First-principles data

Al3PAs2 (I-4m2)
functional: r²SCAN
C13: 59.14 GPa
C33: 122.8 GPa
C44: 60.68 GPa
Hill-averaged Poisson ratio: 0.256
hardness (Vickers, empirical estimate): 7.115 GPa
v_L (polycrystal): 6.611 km/s